Simulation summary

According to harmonic transition-state theory on optB88-vdW//rev-vdW-DF2, the reaction Ir(C2H4)(Cp)* → Ir(Cp)* + C2H4* on Ir(111) (remark: the same calculation in rev-vdW-DF2 missed its lab check on barriers; an adsorbate's ring lies on the surface, and has nearly left its metal; the barrier may be far too high, as the path may not begin at the reactant's lowest pose) has a log10 k_f(200 °C) in s⁻¹ of 3.7, a log10 k_f(300 °C) in s⁻¹ of 5.5 and a log10 k_f(400 °C) in s⁻¹ of 6.7.
At the harmonic transition-state theory on optB88-vdW//rev-vdW-DF2 level, the reaction cyclo[CH(SiI2)CHCHCHCH]* → (Cp)* + SiI2* on Si-terminated Mo5Si3(110) (remark: the same calculation in rev-vdW-DF2 missed its lab check on barriers) shows a log10 k_f(200 °C) in s⁻¹ of 4.2, a log10 k_f(300 °C) in s⁻¹ of 5.8, a log10 k_f(400 °C) in s⁻¹ of 7.0 and a log10 of the backward rate constant in site⁻¹ s⁻¹ at 300 °C and unit coverages of 7.1.
At the harmonic transition-state theory on RPBE//rev-vdW-DF2 level, the reaction Al(N(CH3)2)* → Al* + N(CH3)2* on Al-terminated D023-ZrAl3(110) (remark: the barrier may be too low, as DFT didn't follow the whole path) shows a log10 k_f(200 °C) in s⁻¹ of 9.1, a log10 k_f(300 °C) in s⁻¹ of 10.0, a log10 k_f(400 °C) in s⁻¹ of 10.6 and a log10 of the backward rate constant in site⁻¹ s⁻¹ at 300 °C and unit coverages of 4.7.
At the harmonic transition-state theory on r²SCAN+rVV10//rev-vdW-DF2 level, the dissociation of adsorbed CHCHCHC into adsorbed CCHCHC and H on Rh(100) (remark: the same calculation in rev-vdW-DF2 missed its lab check on barriers) shows a log10 k_f(200 °C) in s⁻¹ of 11.6, a log10 k_f(300 °C) in s⁻¹ of 12.0, a log10 k_f(400 °C) in s⁻¹ of 12.2 and a log10 of the backward rate constant in site⁻¹ s⁻¹ at 300 °C and unit coverages of 6.1.
At the harmonic transition-state theory on rev-vdW-DF2 level, the reaction Mo(PhEt)* → Mo* + PhEt* on Mo(321) (PhEt: ethylbenzene) (remark: this method missed its lab check on barriers; an adsorbate's ring lies on the surface, and has nearly left its metal; the barrier may be too low, as DFT didn't follow the whole path) shows a log10 k_f(200 °C) in s⁻¹ of 3.9, a log10 k_f(300 °C) in s⁻¹ of 5.6 and a log10 k_f(400 °C) in s⁻¹ of 6.7.
At the harmonic transition-state theory on RPBE//rev-vdW-DF2 level, the reaction CoCp(CO)2* → CoCp(CO)* + CO* on Si-terminated CoSi2(111) precovered with 2.7 N(CH3)2 per nm² (A = 1.49 nm²) (remark: may be too fast, as any rise to the separated fragments isn't counted; the reactant is unbound in this method, so this means little) shows a log10 k_f(200 °C) in s⁻¹ of 9.2, a log10 k_f(300 °C) in s⁻¹ of 9.9 and a log10 k_f(400 °C) in s⁻¹ of 10.4.
At the harmonic transition-state theory on rev-vdW-DF2 level, the elementary step SiH3CH3* → CH3* + SiH3* on the Si-terminated tetragonal MoSi2(112) slab bearing 9.7 CO species per nm² (A = 1.24 nm²) (remark: this method missed its lab check on clean surfaces' barriers; the surface itself rearranges; the layer rearranges into a lower form than its reference; an adsorbed state may be short-lived; the layer has a lower arrangement that the search missed; the barrier may be too high, as the path starts above the reactants' lowest state; counts from the reactant's rearranged layer; the top may be too high, as its layer is in a higher form than the reactant's; may include a further rebuilding of the surface; only an estimate, as no saddle converged) shows a log10 k_f(200 °C) in s⁻¹ of -16.5, a log10 k_f(300 °C) in s⁻¹ of -11.6 and a log10 k_f(400 °C) in s⁻¹ of -8.1.
According to harmonic transition-state theory on rev-vdW-DF2, the reaction MoCl5* → MoCl4* + Cl* on Si-terminated Mo3Si(110) precovered with 5.9 CH3 per nm² (A = 1.35 nm²) (remark: this method missed its lab check on clean surfaces' barriers; the layer rearranges into a higher form than its reference, and a lower one may exist; may be too fast, as any rise to the separated fragments isn't counted) has a log10 k_f(200 °C) in s⁻¹ of 8.5, a log10 k_f(300 °C) in s⁻¹ of 9.3, a log10 k_f(400 °C) in s⁻¹ of 9.8 and a log10(reaction probability per collision from the gas) at 300 °C, site blocking by the layer ignored of 0.0.
At the harmonic transition-state theory on r²SCAN+rVV10//rev-vdW-DF2 level, the reaction (CH3)2NNH2* → N(CH3)2* + NH2* on Ru(0001) precovered with 1.3 dmpd per nm² (1.59 nm² cell, dmpd: 2,4-dimethylpentadienyl) (remark: the same calculation in rev-vdW-DF2 missed its lab check on clean surfaces' barriers; may be too fast, as any rise to the separated fragments isn't counted) shows a log10 k_f(200 °C) in s⁻¹ of 9.0, a log10 k_f(300 °C) in s⁻¹ of 9.7 and a log10 k_f(400 °C) in s⁻¹ of 10.3.
According to harmonic transition-state theory on RPBE//rev-vdW-DF2, CH2NCH* dissociation to CH2* + HCN* on Ni2Al3(10-11)-Al has a log10 k_f(200 °C) in s⁻¹ of 1.8, a log10 k_f(300 °C) in s⁻¹ of 3.8, a log10 k_f(400 °C) in s⁻¹ of 5.2 and a log10 of the backward rate constant in site⁻¹ s⁻¹ at 300 °C and unit coverages of -3.5.
At the harmonic transition-state theory on rev-vdW-DF2 level, the surface reaction AlH(CH3)2* → Al(CH3)2* + H* over θ-CuAl2(101) (Al/Cu termination) (remark: this method missed its lab check on barriers; it probably has a faster way to split) shows a log10 k_f(200 °C) in s⁻¹ of 12.5, a log10 k_f(300 °C) in s⁻¹ of 12.7, a log10 k_f(400 °C) in s⁻¹ of 12.9, a log10 of the backward rate constant in site⁻¹ s⁻¹ at 300 °C and unit coverages of 10.9 and a log10 of the probability of reaction per surface impingement from the gas at 300 °C of 0.0.
According to harmonic transition-state theory on rev-vdW-DF2, SiIOCH3* dissociation into CH3O* + SiI* on the silicon-terminated (210) surface of HfSi (b < c < a setting) (remark: this method missed its lab check on barriers) has a log10 k_f(200 °C) in s⁻¹ of 7.7, a log10 k_f(300 °C) in s⁻¹ of 8.7, a log10 k_f(400 °C) in s⁻¹ of 9.4 and a log10 of the backward rate constant in site⁻¹ s⁻¹ at 300 °C and unit coverages of 8.3.
At the harmonic transition-state theory on optB88-vdW//rev-vdW-DF2 level, the decomposition of chemisorbed or physisorbed CH2CHCC to surface-bound CHCHCC and H on Al/Ru-terminated RuAl(110) (remark: the same calculation in rev-vdW-DF2 missed its lab check on barriers) shows a log10 k_f(200 °C) in s⁻¹ of 11.5, a log10 k_f(300 °C) in s⁻¹ of 11.8, a log10 k_f(400 °C) in s⁻¹ of 12.1 and a log10 of the backward rate constant in site⁻¹ s⁻¹ at 300 °C and unit coverages of 8.4.
According to harmonic transition-state theory on optB88-vdW//rev-vdW-DF2, the reaction Hf(CH3O)(MeCp)(CH3)* → Hf(MeCp)(CH3)* + CH3O* on Hf/N-terminated HfN(100) (remark: the same calculation in rev-vdW-DF2 missed its lab check on barriers) has a log10 k_f(200 °C) in s⁻¹ of 0.9, a log10 k_f(300 °C) in s⁻¹ of 3.0, a log10 k_f(400 °C) in s⁻¹ of 4.4 and a log10 of the backward rate constant in site⁻¹ s⁻¹ at 300 °C and unit coverages of 5.5.
At the harmonic transition-state theory on optB88-vdW//rev-vdW-DF2 level, the reaction Ir(cyclo[CCHCHCHCH])(C2H4)2* → Ir(C2H4)2* + cyclo[CCHCHCHCH]* on Si-terminated IrSi(011) (axes b < a < c) (remark: the same calculation in rev-vdW-DF2 missed its lab check on barriers; an adsorbate's ring lies on the surface, and has nearly left its metal) shows a log10 k_f(200 °C) in s⁻¹ of 3.0, a log10 k_f(300 °C) in s⁻¹ of 4.8 and a log10 k_f(400 °C) in s⁻¹ of 6.1.
According to harmonic transition-state theory on r²SCAN+rVV10//rev-vdW-DF2, the surface reaction CH3C(CH)NC(CH2)NC(CH2)CH2* → CH3C(C)NC(CH2)NC(CH2)CH2* + H* over η2-CuAl(001) (Al/Cu termination, b < c < a setting) (remark: the same calculation in rev-vdW-DF2 missed its lab check on barriers) has a log10 k_f(200 °C) in s⁻¹ of -1.1, a log10 k_f(300 °C) in s⁻¹ of 1.4, a log10 k_f(400 °C) in s⁻¹ of 3.1 and a log10 of the backward rate constant in site⁻¹ s⁻¹ at 300 °C and unit coverages of 4.5.
At the harmonic transition-state theory on optB88-vdW//rev-vdW-DF2 level, the reaction Ni(EtCp)2* → Ni(EtCp)* + (EtCp)* on Al/Ni-terminated NiAl(110) precovered with 1.8 CH3CH(CH2)CH3 per nm² (1.64 nm² cell) (remark: the same calculation in rev-vdW-DF2 missed its lab check on clean surfaces' barriers; DFT didn't follow the whole path; may be too fast, as any rise to the separated fragments isn't counted) shows a log10 k_f(200 °C) in s⁻¹ of 4.4, a log10 k_f(300 °C) in s⁻¹ of 5.9, a log10 k_f(400 °C) in s⁻¹ of 7.0 and a log10(reaction probability per collision from the gas) at 300 °C, site blocking by the layer ignored of -1.4.
According to harmonic transition-state theory on RPBE//rev-vdW-DF2, Rh(C2H4)2* ⟶ Rh(C2H4)* + C2H4* on Al/Rh-terminated RhAl(110) with an Al(CH3) areal density of 4.0 per nm² (A = 1.01 nm²) (remark: an adsorbed state may be short-lived) has a log10 k_f(200 °C) in s⁻¹ of 10.7, a log10 k_f(300 °C) in s⁻¹ of 11.5 and a log10 k_f(400 °C) in s⁻¹ of 12.0.
According to harmonic transition-state theory on RPBE//rev-vdW-DF2, the reaction PtCl2(CO)2* → PtCl2(CO)* + CO* on Si-terminated PtSi(011) (axes b < a < c) precovered with 17.7 Pt per nm² (A = 1.58 nm²) (remark: the surface itself rearranges; an adsorbed state may be short-lived; may be too fast, as any rise to the separated fragments isn't counted) has a log10 k_f(200 °C) in s⁻¹ of 12.6, a log10 k_f(300 °C) in s⁻¹ of 12.6 and a log10 k_f(400 °C) in s⁻¹ of 12.7.
At the harmonic transition-state theory on rev-vdW-DF2 level, the reaction SiH3CH3* → CH3* + SiH3* on Si-terminated MnP-type RhSi(011) (axes b < a < c) precovered with 10.1 F per nm² (1.58 nm² cell) (remark: this method missed its lab check on clean surfaces' barriers; the surface itself rearranges; the layer rearranges into a lower form than its reference; the layer has a lower arrangement that the search missed; the saddle has no imaginary mode on a rigid slab; counts from the reactant's rearranged layer; the top may be too high, as its layer is in a higher form than the reactant's; may include a further rebuilding of the surface) shows a log10 k_f(200 °C) in s⁻¹ of -6.3, a log10 k_f(300 °C) in s⁻¹ of -3.2 and a log10 k_f(400 °C) in s⁻¹ of -1.0.
At the harmonic transition-state theory on optB88-vdW//rev-vdW-DF2 level, the reaction Ni(tmeda)* → Ni* + tmeda* on Si-terminated NiSi2(111) precovered with 15.6 Ni per nm² (1.15 nm² cell, tmeda: tetramethylethylenediamine) (remark: the same calculation in rev-vdW-DF2 missed its lab check on clean surfaces' barriers; the barrier may be too high, as the path starts above the reactants' lowest state; the saddle has no imaginary mode on a rigid slab; the program warned about an electronic state) shows a log10 k_f(200 °C) in s⁻¹ of 4.5, a log10 k_f(300 °C) in s⁻¹ of 5.7, a log10 k_f(400 °C) in s⁻¹ of 6.6 and a log10 of the backward rate constant in site⁻¹ s⁻¹ at 300 °C and unit coverages of 6.2.
According to harmonic transition-state theory on rev-vdW-DF2, Co(CO)3(NO)* ⟶ Co(CO)3* + NO* on Co/Si-terminated CoSi(100) with a CO areal density of 3.4 per nm² (A = 1.17 nm²) (remark: this method missed its lab check on clean surfaces' barriers; an adsorbed state may be short-lived; it may split as it lands; the barrier may be too high, as the path starts above the reactants' lowest state; may be too fast, as any rise to the separated fragments isn't counted) has a log10 k_f(200 °C) in s⁻¹ of 7.5, a log10 k_f(300 °C) in s⁻¹ of 8.5 and a log10 k_f(400 °C) in s⁻¹ of 9.1.
According to harmonic transition-state theory on rev-vdW-DF2, H scission step BHOC(CH3)(CHC(CH3)(O))* → BOC(CH3)(CHC(CH3)(O))* + H* on the (111) facet of Pt (remark: this method missed its lab check on barriers; the saddle has no imaginary mode on a rigid slab) has a log10 k_f(200 °C) in s⁻¹ of 12.5, a log10 k_f(300 °C) in s⁻¹ of 12.5, a log10 k_f(400 °C) in s⁻¹ of 12.6 and a log10 of the backward rate constant in site⁻¹ s⁻¹ at 300 °C and unit coverages of 6.4.
At the harmonic transition-state theory on r²SCAN+rVV10//rev-vdW-DF2 level, the reaction Ti(CH3)Cl3* → Ti(CH3)Cl2* + Cl* on Al-terminated γ-TiAl(110) precovered with 17.5 Al per nm² (A = 1.37 nm²) (remark: the same calculation in rev-vdW-DF2 missed its lab check on clean surfaces' barriers; the energy of spin polarization is rev-vdW-DF2's; DFT didn't follow the whole path; the slab's lower magnetic state isn't used; may be too fast, as any rise to the separated fragments isn't counted) shows a log10 k_f(200 °C) in s⁻¹ of 11.5, a log10 k_f(300 °C) in s⁻¹ of 11.7, a log10 k_f(400 °C) in s⁻¹ of 11.8 and a log10 of the probability of reaction per surface impingement from the gas at 300 °C of -1.1.